An O atom (bonded to 1 Ga and 2 Zn at 1.81 to 1.93 Å) in amorphous Ga-Zn mixed oxide with a molar Ga-to-Zn ratio of 2:1 (defect-free, quenched sample 6) was studied in DFT (r2SCAN) (remark: such values missed their lab check; a learned potential made the glass), where its ¹⁷O NMR quadrupolar coupling parameter C_Q equals 5.09 MHz and its EFG tensor asymmetry equals 0.47.
An O atom (bonded to 2 In, 1 Ga and 1 Zn; 3.62 Å from the defect) at an O vacancy (charge +2; the missing O was bonded to 2 In, 1 Ga and 1 Zn; nearest metals Zn at 2.3 Å, Ga at 2.3 Å, In at 2.4 Å, In at 2.4 Å and Zn at 3.7 Å) in non-crystalline InGaZnO4 formed by cooling at 3 kelvin per picosecond was studied in HSE06 on r2SCAN geometries (remark: such values missed their lab check; a learned potential made the glass; the sign means little, as η is near 1), where its ¹⁷O NMR quadrupolar coupling parameter C_Q equals 1.65 MHz.
Within DFT (r2SCAN), an O atom (bonded to 4 In; 3.35 Å from the defect) at an O vacancy (charge 0; the missing O was bonded to 3 In and 1 Ga; nearest metals Ga at 1.7 Å, In at 1.9 Å, In at 2.4 Å, In at 2.9 Å and In at 3.5 Å) in a-In–Ga–Zn–O with cation ratio In:Ga:Zn = 10:1:1 (remark: such values missed their lab check; a learned potential made the glass; the sign means little, as η is near 1) is found to have a ¹⁷O NMR quadrupolar coupling parameter C_Q of -2.51 MHz and an EFG tensor asymmetry of 0.96.
An O atom (bonded to 3 Ga; 1.68 Å from the defect) at an O vacancy with one H 3.4 Å away (charge +1; as H on metal; the missing O was bonded to 1 In and 3 Ga; the metals nearest to the vacant site are Ga at 1.8 Å, Ga at 2.0 Å, Ga at 2.2 Å, In at 2.7 Å and Ga at 3.3 Å) in amorphous In-Ga mixed oxide with a molar In-to-Ga ratio of 1:2 was studied in HSE06 on r2SCAN geometries (remark: such values missed their lab check; a learned potential made the glass), where its ¹⁷O NMR quadrupolar coupling parameter C_Q equals 6.82 MHz.
An O atom (bonded to 1 In, 1 Ga and 2 Zn; 3.23 Å from the defect) at interstitial H (charge -1; as a hydroxyl; nearest metals In at 2.6 Å, In at 2.6 Å, Zn at 2.8 Å, In at 2.9 Å and Zn at 3.1 Å) in a-In–Ga–Zn–O with cation ratio In:Ga:Zn = 2:1:2 was studied in HSE06 on r2SCAN geometries (remark: such values missed their lab check; a learned potential made the glass; it may ionize in a larger cell; metals trap two of the electrons, and in HSE06 such forms are almost never as stable as charge +1), where its ¹⁷O NMR quadrupolar coupling parameter C_Q equals 2.44 MHz.
An O atom (bonded to 1 Ga and 3 Zn; 3.82 Å from the defect) at an O vacancy (charge +2; the missing O was bonded to 1 Ga and 2 Zn; nearest metals Zn at 1.9 Å, Ga at 2.4 Å, Zn at 2.4 Å, Ga at 2.7 Å and Zn at 2.8 Å) in amorphous Ga-Zn mixed oxide with a molar Ga-to-Zn ratio of 1:1 was studied in LAK on r2SCAN geometries (remark: such values missed their lab check; a learned potential made the glass), where its ¹⁷O NMR quadrupolar coupling parameter C_Q equals -2.75 MHz.
An O atom (bonded to 1 In and 3 Ga; 3.05 Å from the defect) at interstitial H (charge +1; as a hydroxyl; nearest metals Ga at 2.5 Å, In at 2.6 Å, Ga at 2.7 Å, In at 2.9 Å and Ga at 2.9 Å) in a-In–Ga–Zn–O with cation ratio In:Ga:Zn = 2:3:1 was studied in LAK on r2SCAN geometries (remark: such values missed their lab check; a learned potential made the glass), where its ¹⁷O NMR quadrupolar coupling parameter C_Q equals 4.46 MHz.
Within LAK on r2SCAN geometries, an O atom (bonded to 3 In; 3.92 Å from the defect) at interstitial H (charge -1; as H on metal; nearest metals In at 1.8 Å, In at 2.2 Å, In at 2.8 Å, In at 3.0 Å and In at 3.3 Å) in amorphous In-Zn mixed oxide with a molar In-to-Zn ratio of 5:1 (remark: such values missed their lab check; a learned potential made the glass; the structure isn't a minimum in HSE06; usually not the lowest form at this charge) is found to have a ¹⁷O NMR quadrupolar coupling parameter C_Q of 2.57 MHz.
An O atom (bonded to 2 In and 1 Zn; to 3 In and 1 Zn without the defect; 1.93 Å from the defect) at an O vacancy (charge +2; the missing O was bonded to 4 In and 1 Zn; nearest metals In at 2.3 Å, In at 2.3 Å, Zn at 2.4 Å, In at 2.4 Å and In at 2.5 Å) in amorphous In-Zn oxide (In:Zn = 2:1) was studied in HSE06 on r2SCAN geometries (remark: such values missed their lab check; a learned potential made the glass), where its ¹⁷O NMR quadrupolar coupling parameter C_Q equals 4.83 MHz.
An O atom (bonded to 4 In; 3.77 Å from the defect) (the lower in coupling of 2 such) at an O vacancy with one H 4.3 Å away (charge -1; as H on metal; the missing O was bonded to 2 In and 1 Ga; the metals nearest to the vacant site are In at 1.8 Å, In at 2.0 Å, In at 2.2 Å, In at 2.3 Å and In at 3.8 Å) in amorphous In-Ga mixed oxide with a molar In-to-Ga ratio of 2:1 was studied in HSE06 on r2SCAN geometries (remark: such values missed their lab check; a learned potential made the glass; it may ionize in a larger cell; metals trap two of the electrons, and in HSE06 such forms are almost never as stable as charge +1), where its ¹⁷O NMR quadrupolar coupling parameter C_Q equals -2.31 MHz.
An O atom (bonded to 2 In and 1 Ga at 1.83 to 2.14 Å) in a-In–Ga–Zn–O with cation ratio In:Ga:Zn = 1:4:1 (defect-free, quenched sample 7) was studied in DFT (r2SCAN) (remark: such values missed their lab check; a learned potential made the glass), where its ¹⁷O NMR quadrupolar coupling parameter C_Q equals 5.50 MHz and its EFG tensor asymmetry equals 0.47.
An O atom (bonded to 3 Ga at 1.83 to 1.90 Å) in amorphous In-Ga oxide (In:Ga = 1:5) (defect-free, quenched sample 4) was studied in DFT (r2SCAN) (remark: such values missed their lab check; a learned potential made the glass), where its ¹⁷O NMR quadrupolar coupling parameter C_Q equals 5.90 MHz and its EFG tensor asymmetry equals 0.35.
Within HSE06 on r2SCAN geometries, an O atom (bonded to 4 In; to 3 In, 1 Ga and 1 Zn without the defect; 1.73 Å from the defect) at an O vacancy (charge +2; the missing O was bonded to 4 In; nearest metals In at 2.2 Å, In at 2.4 Å, In at 2.5 Å, In at 2.8 Å and Zn at 3.3 Å) in a-In–Ga–Zn–O with cation ratio In:Ga:Zn = 3:1:1 (remark: such values missed their lab check; a learned potential made the glass; includes a lasting rearrangement of the glass; the sign means little, as η is near 1) is found to have a ¹⁷O NMR quadrupolar coupling parameter C_Q of 1.01 MHz.
Within HSE06 on r2SCAN geometries, an O atom (bonded to 2 In and 2 Ga; 2.98 Å from the defect) at an O vacancy holding one H (charge -1; as H on metal; the missing O was bonded to 1 In, 1 Ga and 1 Zn; nearest metals Zn at 1.7 Å, Ga at 1.9 Å, In at 2.6 Å, Ga at 3.0 Å and Ga at 3.4 Å) in amorphous In-Ga-Zn oxide (In:Ga:Zn = 1:2:1) (remark: such values missed their lab check; a learned potential made the glass; it may ionize in a larger cell; metals trap two of the electrons, and in HSE06 such forms are almost never as stable as charge +1; the sign means little, as η is near 1) is found to have a ¹⁷O NMR quadrupolar coupling parameter C_Q of -2.20 MHz.
An O atom (bonded to 2 In and 1 Ga; 2.72 Å from the defect) at an O vacancy holding two H (charge +2; as one H on metal and a hydroxyl; the missing O was bonded to 2 In and 1 Ga; nearest metals Ga at 1.8 Å, In at 2.3 Å, In at 2.9 Å, In at 3.7 Å and Ga at 3.7 Å) in amorphous In-Ga oxide (In:Ga = 1:1) was studied in HSE06 on r2SCAN geometries (remark: such values missed their lab check; a learned potential made the glass), where its ¹⁷O NMR quadrupolar coupling parameter C_Q equals 3.87 MHz.
An O atom (bonded to 1 In and 3 Zn at 1.97 to 2.09 Å) in amorphous In-Zn mixed oxide with a molar In-to-Zn ratio of 1:5 (defect-free, quenched sample 6) was studied in DFT (r2SCAN) (remark: such values missed their lab check; a learned potential made the glass), where its ¹⁷O NMR quadrupolar coupling parameter C_Q equals -2.21 MHz and its EFG tensor asymmetry equals 0.01.